Computed values

PBE+D3 gives a neutral O monovacancy (next to 2 Al, 1 Ga and 1 Mg) in AlGaMgO$_4$ [Imma] (supercell size: 28 atoms, reference: pure elements) (remark: doubtful: it includes the strain energy of another functional's geometry) a defect formation enthalpy ΔH$_f$ of 6.06 eV.